r²SCAN+rVV10 predicts that H2S on the OH/H-terminated Si0.5Ge0.5(100) surface (OH on each dimer's Si, H on its Ge, on alternate sides of the row) (molecularly adsorbed at 0.82 per nm²) (remark: one random arrangement of the alloy) has an E_def,surf of 0.03 eV, an E(adsorbate in adsorbed geometry) − E(relaxed free adsorbate) of 0.00 eV, an interaction energy (E_int) of the distorted fragments, adsorbate and surface of -0.47 eV, an E_c^nl contribution to E_ads of -0.12 eV, an adsorption-induced change in zero-point energy of 0.06 eV and a maximum adsorbate vibrational wavenumber (harmonic approximation) of 2692 cm^-1. r²SCAN on r²SCAN+rVV10 geometries gives a Cl atom (bonded to 2 Ga of the surface) of the adsorbed product of the step MoO2Cl2 → MoO2Cl* + Cl* on bare (010) β-Ga2O3 (θ = 0.73 nm⁻²) (remark: the surface is metastable, as it has a lower form; the product may have lower forms) a ground-state partial charge on Cl from Bader analysis of -0.55 e, a Bader atomic charge q(Cl) in the core-hole final state, hole charge counted of 0.09 e and an increase in the adsorbate's Bader electron population with the core hole (an overestimate of the charge transfer) of 0.32. PBEsol ΔSCF on r²SCAN+rVV10 geometries gives an O atom (in C6H19GaHfN3O2; bonded to H and Ga; accepting an H bond from O) of the adsorbed product of the step Ga-O-H* + Hf(NMe2)4 → Ga-O-Hf(NMe2)3* + HNMe2 (earlier: GaMe3 binds at O-H and loses Me as CH4, then H2O replaces the grafted group's Me with OH, releasing CH4 (twice)) on OH-terminated α-cristobalite SiO2(101) bearing 4.9 single Si–OH groups per square nanometer (θ = 0.61 nm⁻²) (remark: not checked against measurements; the product may have lower forms) an O 1s BE shift from O with 2 bonded H neighbors in H2O vapor of -1.93 eV. r²SCAN gives the (41-51) twin interface in TaN (WC type) (remark: not checked against measurements; a lower structure may exist) an ideal work of separation referenced to relaxed pristine surfaces of 3.31 J m⁻². LAK on r²SCAN geometries predicts that an O atom (bonded to 5 Zn; to 4 Zn without the defect; 2.61 Å from the defect) at interstitial H (charge -1; as H on metal; nearest metals Zn at 1.7 Å, Zn at 1.8 Å, Zn at 2.5 Å, Zn at 2.6 Å and Zn at 3.0 Å) in a-In-Zn-O (cation ratio In:Zn = 1:3) (remark: such values missed their lab check; a learned potential made the glass; usually not the lowest form at this charge; includes a lasting rearrangement of the glass) has a ¹⁷O NMR quadrupolar coupling parameter C_Q of 0.60 MHz. r²SCAN predicts that regular network Al-O bond near the interface of a-In3GaZn2O8 with an a-Al2O3 overlayer (2.8 Å into the amorphous Al2O3 from interface 2, total charge 0, reaction: Al-O + H2 → Al-H + H-O) (remark: one path at one site in one model; the products have a lower arrangement; only H's modes are counted, with one too many at the saddle; not checked against measurements) has a ZPE correction to the forward barrier (H) of 0.031 eV, a forward-barrier shift from zero-point motion with deuterium of 0.022 eV, a ΔZPE‡_rev (H) of -0.037 eV, a ΔZPE of the reverse barrier with deuterium of -0.026 eV, a ZPE correction to ΔE_rxn with ordinary hydrogen (protium) of 0.068 eV and a ΔE_ZPE (reaction, D) of 0.048 eV. RPBE on rescaled r²SCAN geometries gives a free-standing 0.73 nm thick (111) film of Mo (Im-3m) (8 atomic layers, with 5.8 Cl atoms/nm² adsorbed in an ordered layer on the top face, 300 K, current along [10-1]) (remark: not checked against measurements) a Sharvin conductance per width G_Sh/W at a Fermi-level offset of -0.2 eV of 5.82 G₀/nm, a Sharvin conductance per width G_Sh/W at a Fermi-level offset of -0.1 eV of 6.10 G₀/nm, a Sharvin conductance per width G_Sh/W at a Fermi-level offset of +0.1 eV of 4.67 G₀/nm and a Sharvin conductance per width G_Sh/W at a Fermi-level offset of +0.2 eV of 2.99 G₀/nm. r²SCAN predicts that polar orthorhombic (Pca21) Hf0.5Zr0.5O2 with Mg on 3.12% of the cation sites and compensating vacancies on 1.56% of the O sites ((001) film at -1% biaxial strain, one quasi-random Zr16Hf15MgO63 cell, uniform polarization reversal through the tetragonal structure) (remark: not checked against measurements) has a switching barrier E_b of 52.2 meV per formula unit, an energy of the switched state relative to the initial state, with the dopant sites unchanged of 11.3 meV per formula unit and a spontaneous polarization P_s (half the switched charge along c) of 51.2 μC/cm2. HSE06 on r²SCAN+rVV10 geometries predicts that the 6-cation-layer free-standing (001) slab of α-PbO2-structured TiO2 (Pbcn) (bare slab, Miller indices for a 4.5 × 5.5 × 4.9 Å cell) (remark: not checked against measurements) has a surface energy per unit area (mean of both faces) of 1.17 J m⁻² and an absolute difference in E_vac between the top and bottom surfaces of 0.00 eV. optB88-vdW//rev-vdW-DF2 gives the reaction CH3NCH* → CH3N* + CH* on Si-terminated Mo3Si(110) (remark: not checked against measurements) a surface reaction energy ΔE, each adsorbate in its own cell of -0.24 eV. r²SCAN-D4/SMD//B3LYP-D4 with no outer waters gives [In(H2O)6]³⁺(aq) + S2O3²⁻(aq) ⇌ [In(S2O3)(H2O)5]⁺(aq) + H2O (ligand, in any protonation state: thiosulfate) (remark: the same calculation in ωB97M-V/SMD missed its lab check; the method's mean absolute error on like measurements is 8.8 log units) a log10 of the association constant at 25 °C of 20.7. r²SCAN predicts that chlorine incorporated in place of oxygen in the amorphous InGaZnO4 network (at an O site originally bonded to Ga at 1.93 Å, Zn at 1.95 Å, Ga at 1.97 Å, Fermi level at the conduction band minimum, against ½Cl2 and ½O2) (remark: a learned potential made the glass; not checked against measurements; one site in one model; includes a lasting rearrangement of the glass) has a defect formation energy, q = -1 of 2.96 eV. RPBE//rev-vdW-DF2 gives the conversion of PtCl2(CO)2* + SiI3* into PtCl(CO)2* + SiClI3* on the Si-terminated PtSi(011) slab (bulk cell with b < a < c) (remark: a pose with a barely broken bond is lower; the path may rise further; only an estimate, as no saddle converged; the top lies below the separated reactants or products) an activation energy E_a (reference: reactants adsorbed separately) of -0.30 eV. HSE gives a Cl_N center in c-BN (using elemental reference phases for the atomic chemical potentials) (remark: not checked against measurements) a defect formation energy at the valence band maximum (q = -2) of 24.09 eV. r²SCAN predicts that a freestanding (100) thin film (t = 0.5 nm) of Nb (No. 229) (number of atomic layers: 3, T: 300 K, transport axis: [011]) (remark: not checked against measurements) has a conductance per unit width in the ballistic limit of 7.60 G₀/nm, a ballistic conductance per unit cross-sectional area of 1.18 ×10¹⁵ S/m², a ballistic conductance per unit area relative to bulk of 0.641 and a bulk-normalized conductivity (CRTA, same τ as bulk) of 0.584. rev-vdW-DF2 predicts that an ordered monolayer of the carboxylic acid C13H26O2 (R-COOH → RCOO* + H*, R = dodecyl, H* on a surface anion) on bare monoclinic HfO2(-111) substrate (remark: this kind of calculation missed its lab check) has a grafting density that minimizes the energy per molecule (candidates 2.29 and 4.58) of 2.29 molecules/nm². transition-state theory on r²SCAN on r²SCAN+rVV10 geometries gives one HF molecule in porous OSG (SiCOH) network of composition Si27C18O45H54 with three Si atoms for every two methyl groups (remark: not checked against measurements; the glass is a bond-switching model; may hold only below about 10^4 Pa; uncertain by an order of magnitude or more; a real film may be far more permeable; in some cells the top is approximate, as no saddle converged, or a lower path may be missing, or one of the path's saddles is unconfirmed, so the barrier may be too low) a base-10 logarithm of the dilute-gas permeability P in mol/(m s Pa) at 25 °C, median across 5 cells of -11.5. r²SCAN + a Boltzmann size-effect model predicts that FeSi-type CoSi (grain-boundary-free, perfectly rough surfaces (p = 0), orientationally averaged) (remark: not checked against measurements; its bulk resistivity comes from a calculation that missed its lab check; leaves out conduction by topological surface states) has a ρ_film (5 nm, 295 K) of 208 μΩ cm, a ρ_film (10 nm, 295 K) of 149 μΩ cm, a ρ_film (20 nm, 295 K) of 114 μΩ cm and a ρ_film (50 nm, 295 K) of 89.3 μΩ cm. PBE0-D3(BJ) on r²SCAN+rVV10 geometries predicts that the reaction Zr-O + H2 → Zr-H + H-O of one molecule with one Zr-O bond in glassy ZrO2 (for one representative 2.12 Å Zr–O bond, attacked Zr coordinated by 7 O, leaving O by 3 Zr, at 107° and 108° to the breaking bond) (remark: a learned potential made the glass) has a theoretical electronic gap of the cell at k = 0 before the gas molecule enters of 5.95 eV and a theoretical HOMO–LUMO gap of the reactant-complex cell at Γ of 5.92 eV. PBEsol on r²SCAN geometries gives germanium in place of an tantalum atom in amorphous TaN (average over sites) (remark: not checked against measurements; a learned potential made the glass; some hops don't start from their lowest state; the glass settled further at some sites; some hops differ from the host atom's; sites were chosen for an easy hop of the host's atom) an impurity–vacancy binding energy with a neighboring V_Ta (positive values mean attraction) of -0.04 eV. harmonic transition-state theory on rev-vdW-DF2 gives SiH4(ads) → SiH3(ads) + H(ads) on C54 TiSi2(111) (Si termination, CH3CH(CH3)O precoverage 4.4 nm⁻²) (cell cross-section 1.36 nm^2) (remark: this method missed its lab check on clean surfaces' barriers; the surface itself rearranges; an adsorbed state may be short-lived; the layer has a lower arrangement that the search missed; counts from the reactant's rearranged layer; the top may be too high, as its layer is in a higher form than the reactant's; the search may have missed a lower arrangement of the layer) a log10 of the reverse rate constant in s⁻¹ at 300 °C, per site at unit coverages of 7.8. r²SCAN on HSE06 geometries predicts that the O_N-Va_N complex in wurtzite AlN (No. 186) (charge +1, spin 1/2, about Cs symmetry, nucleus: Al with 3 N at 1.87 to 1.90 Å, 3.1 Å from the atom with the most spin, mean of 2 alike) (remark: the isotropic part lacks core polarization) has an isotropic hyperfine parameter a for ²⁷Al of 154 MHz and a b(²⁷Al) = (A_∥ − A_iso)/2 of 13.1 MHz. r²SCAN on r²SCAN+rVV10 geometries gives an F atom (bonded to Ti, and to Al of the surface) of intact adsorbed TiF4 on amorphous Al2O3 with a surface OH density of 7.2 nm⁻² (θ = 0.90 nm⁻²) (remark: one small patch, and a learned potential made the glass; the surface is metastable, as it has a lower form; partly dissociated, with a bond stretched by over 18%; a bond of the surface opens) a ground-state partial charge on F from Bader analysis of -0.81 e, a Bader atomic charge q(F) in the core-hole final state, hole charge counted of -0.02 e and an increase in the adsorbate's Bader electron population with the core hole (an overestimate of the charge transfer) of 0.16. ωB97M-V//PBE0-D3(BJ) gives the gas-phase reaction SnCl3(OiPr) → SnCl3(OH) + propene (remark: not checked against measurements) a reaction enthalpy at 298 K of 65.7 kJ/mol, a reaction free energy at 298 K and 1 bar of 9 kJ/mol, a reaction free energy at 500 K and 1 bar of -32 kJ/mol and a reaction free energy at 700 K and 1 bar of -73 kJ/mol. HSE06 on r²SCAN geometries gives an In atom (bonded to 6 O; 2.43 Å from the defect) at interstitial H (charge -1; as a hydroxyl; nearest metals Zn at 2.0 Å, In at 2.4 Å, In at 2.7 Å, In at 2.7 Å and In at 3.0 Å) in a-In-Zn-O (cation ratio In:Zn = 1:1) (remark: such values missed their lab check, which had only other elements; a learned potential made the glass; metals trap two of the electrons, and in HSE06 such forms are almost never as stable as charge +1) an indium-115 quadrupolar coupling C_Q of -73 MHz. HSE06+D3(BJ)//r²SCAN+rVV10 predicts that a 6-atom Ag cluster on monolayer MoS2 (unreacted with the surface) (remark: the same calculation in r2SCAN+rVV10 missed its lab check; the flat form isn't level) has an energy of the heaped or upright form less the flat-lying form of -0.29 eV. HSE06 on r²SCAN+rVV10 geometries gives rock salt Zn0.67Mg0.33O with uncompensated vacancies on 6.25% of the O sites (no applied stress, one SQS realization with cell contents Zn32Mg16O45) (remark: the same calculation in r2SCAN+rVV10 missed its lab check) an energy above the wurtzite phase of 134.5 meV per formula unit. r²SCAN predicts that tungsten on a rhodium site at an antiphase domain boundary lying on (110) in AlRh (No. 221) (R = 1/2[1-11], after in-plane sliding away from the ideal structure) (remark: not checked against measurements; the reference site may not be converged; the guest's magnetic state differs between sites) has a segregation energy at the site closest to the fault plane (negative = bound) of 0.005 eV. ωB97X-D3(BJ) predicts that the gas-phase reaction TiCl4 + Si(CH3)(OSiH3)3 → Ti(CH3)Cl3 + SiCl(OSiH3)3 (second reactant: a molecular model of a methyl; surface modeled: a low-k organosilicate) has a Δ_rS(298 K, 1 bar) of 40.7 J/(mol K) and a reaction zero-point energy change ΔE_ZPE of -5.8 kJ/mol. HSE predicts that a K_Ga center in wurtzite GaN (No. 186) (most stable geometry for each charge state) (remark: not checked against measurements) has a minimum principal component of the elastic dipole tensor, charge state -2, Fermi level at the valence band maximum (positive for expansion) of 19.3 eV, a middle eigenvalue of the elastic dipole tensor, charge state -2, E_F at the valence band maximum (positive for lattice expansion) of 19.3 eV and a highest principal component of the elastic dipole tensor, P_max (charge state -2, Fermi level at the valence band maximum, positive for expansion of the host) of 20.3 eV. r²SCAN+rVV10 on rescaled rev-vdW-DF2 geometries predicts that the sulfur atom adsorbed on the Al/Ir termination of IrAl(110) (2.0 S/nm², most stable site) (remark: the same calculation in rev-vdW-DF2 missed its lab check on pure metals) has a ΔE_ads for H2S(g) + * → S* + H2(g) (negative if exothermic) of -1.57 eV. r²SCAN molecular dynamics predicts that one impact of a neutral 6.8 eV Xe atom on clean Pt(111) (incident at 30° from the normal, on a line that passes 0.61 Å from Pt at the top and 0.42 Å from Pt 2.3 Å below the top, slab at 0 K) (remark: one trajectory, not a mean) has a maximum depth d_max of Xe below the topmost host atom (negative above it) of -1.60 angstrom, a closest-approach distance r_min of the projectile to any platinum atom of 2.14 angstrom and an energy of the most energetic Pt recoil in the target of 2.31 eV.